Simulation summary

compound & space group & case & method & remark & result \\
\hline
fluorinated β-Ga$_{2}$O$_{3}$(010) surface carrying 2.9 terminal plus 8.7 bridging F per nm² & - & Cl atom (bonded to 2 Ga of the surface) of reacted HfCl4 (split into Cl3Hf (on F and Ga) and Cl (on Ga)), coverage 0.73 per nm² & r2SCAN on r2SCAN+rVV10 geometries & the surface is metastable, as it has a lower form; other products may be lower & initial-state Bader charge of Cl (no core hole) -0.53 e; QTAIM charge of Cl in the presence of the core hole, including the hole's charge 0.10 e; Bader electrons gained by the adsorbate upon core-hole creation (overestimates the charge transfer) 0.30 \\
α-cristobalite SiO$_{2}$(101) surface with 4.9 single silanol groups per nm² & - & Cl atom (in Cl3H2NW; bonded to W; one of 3 alike) of the adsorbed product of the step O-WCl4* + NH3 → O-WCl3(NH2)* + HCl (earlier: WCl5 binds at O-H and loses Cl as HCl), coverage 0.61 per nm² & r2SCAN on r2SCAN+rVV10 geometries & the product may have lower forms & initial-state Bader charge of Cl (no core hole) -0.52 e; QTAIM charge of Cl in the presence of the core hole, including the hole's charge 0.10 e; Bader electrons gained by the adsorbate upon core-hole creation (overestimates the charge transfer) 0.19; highest minus lowest initial-state Cl 2p3/2 core-level shift (CLS) among like atoms 0.34 eV \\
Nb$_{2}$N & P$\bar{3}$1m, no. 162 & Cl diffusing interstitially, at rest Cl takes a site of N and pushes that atom out, at the highest saddle for diffusion within the (001) plane, Cl next to 6 Nb and 4 N & r2SCAN & - & QTAIM atomic charge q(Cl) -0.92 e; Cl Bader volume 14.8 Å3 \\
adsorbate-free CoSi$_{2}$(111) cut to expose an intact Si-Co-Si sandwich layer & - & Cl atom (in Cl5W; bonded to W; Cl-W 2.37 Å) of reacted WCl6 (split into Cl5W (on Co and Si) and Cl (on Si)), coverage 0.91 per nm² & r2SCAN on r2SCAN+rVV10 geometries & other products may be lower; a charge-transfer final state, so the main line may lie higher & QTAIM charge of Cl in the presence of the core hole, including the hole's charge 0.02 e; Bader electrons gained by the adsorbate upon core-hole creation (overestimates the charge transfer) 0.91 \\
bare TiSi$_{2}$ (001) substrate (C54 phase) & - & Cl atom (bonded to Mo) of intact adsorbed MoCl5, coverage 0.64 per nm² & r2SCAN on r2SCAN+rVV10 geometries & the thin slab distorts; the surface is metastable, as it has a lower form; at best metastable, as a reacted form is lower & initial-state Bader charge of Cl (no core hole) -0.58 e \\
pristine Cu(111) & - & Cl atom (bonded to 3 Cu of the surface; one of 2 alike) of the adsorbed product of the step WCl4* → WCl3* + Cl* (earlier: WCl5 dissociates at its bond to Cl), coverage 1.14 per nm² & r2SCAN on r2SCAN+rVV10 geometries & the product may have lower forms & initial-state Bader charge of Cl (no core hole) -0.53 e; QTAIM charge of Cl in the presence of the core hole, including the hole's charge -0.02 e; Bader electrons gained by the adsorbate upon core-hole creation (overestimates the charge transfer) 0.62 \\
bare monoclinic-phase HfO$_{2}$ (001) substrate & - & Cl atom (in AlCl2; bonded to Al, and to Hf of the surface) of reacted AlCl3 (split into AlCl2 (on Hf and O) and Cl (on Hf)), coverage 0.95 per nm² & r2SCAN on r2SCAN+rVV10 geometries & the surface is metastable, as it has a lower form; other products may be lower & initial-state Bader charge of Cl (no core hole) -0.76 e; QTAIM charge of Cl in the presence of the core hole, including the hole's charge -0.01 e; Bader electrons gained by the adsorbate upon core-hole creation (overestimates the charge transfer) 0.19 \\
wurtzite ZnO(10$\bar{1}$0) hydroxylated to 3.0 terminal and 3.0 bridging OH plus 3.0 adsorbed H$_{2}$O per nm² & - & Cl atom (in ClH2Si; bonded to Si) of the adsorbed product of the step O-H* + SiH2Cl2 → O-SiH2Cl* + HCl, coverage 0.75 per nm² & r2SCAN on r2SCAN+rVV10 geometries & the product may have lower forms & initial-state Bader charge of Cl (no core hole) -0.77 e; QTAIM charge of Cl in the presence of the core hole, including the hole's charge 0.01 e; Bader electrons gained by the adsorbate upon core-hole creation (overestimates the charge transfer) 0.14 \\
AlN(0001) with three OH and one H$_{2}$O per four outermost Al atoms, one on each & - & Cl atom (bonded to Al; accepting an H bond from O; one of 3 alike) of intact adsorbed AlCl3, coverage 1.00 per nm² & r2SCAN on r2SCAN+rVV10 geometries & the slab has an unscreened polarization field; the surface is metastable, as it has a lower form; a bond of the surface opens & initial-state Bader charge of Cl (no core hole) -0.77 e; QTAIM charge of Cl in the presence of the core hole, including the hole's charge 0.02 e; Bader electrons gained by the adsorbate upon core-hole creation (overestimates the charge transfer) 0.16; highest minus lowest initial-state Cl 2p3/2 core-level shift (CLS) among like atoms 0.21 eV \\
bare NiAl (110) substrate & - & Cl atom (bonded to W, and to Al of the surface; Cl-W 2.47 Å, Cl-surface Al 2.34 Å; one of 2 alike) of intact adsorbed WCl6, coverage 1.08 per nm² & r2SCAN on r2SCAN+rVV10 geometries & partly dissociated, with a bond stretched by over 18%; may be in another magnetic state; at best metastable, as a reacted form is lower & initial-state Bader charge of Cl (no core hole) -0.66 e; QTAIM charge of Cl in the presence of the core hole, including the hole's charge -0.08 e; Bader electrons gained by the adsorbate upon core-hole creation (overestimates the charge transfer) 0.68 \\
clean bixbyite Y$_{2}$O$_{3}$(111) surface & - & Cl atom (bonded to 3 Y of the surface) of reacted SiMe3Cl (split into C3H9Si (on O and Y) and Cl (on Y)), coverage 0.52 per nm² & r2SCAN on r2SCAN+rVV10 geometries & other products may be lower & initial-state Bader charge of Cl (no core hole) -0.82 e; QTAIM charge of Cl in the presence of the core hole, including the hole's charge -0.01 e; Bader electrons gained by the adsorbate upon core-hole creation (overestimates the charge transfer) 0.17 \\
InGaZnO$_{4}$ (amorphous, 6.9 surface OH per nm²) & - & Cl atom (in Cl2HOTi; bonded to Ti; one of 2 alike) of the adsorbed product of the step O-TiCl3* + H2O → O-TiCl2(OH)* + HCl (earlier: TiCl4 binds at O-H and loses Cl as HCl), coverage 0.86 per nm² & r2SCAN on r2SCAN+rVV10 geometries & one small patch, and a learned potential made the glass; the surface is metastable, as it has a lower form; the product may have lower forms & initial-state Bader charge of Cl (no core hole) -0.60 e; QTAIM charge of Cl in the presence of the core hole, including the hole's charge 0.09 e; Bader electrons gained by the adsorbate upon core-hole creation (overestimates the charge transfer) 0.26; highest minus lowest initial-state Cl 2p3/2 core-level shift (CLS) among like atoms 0.33 eV \\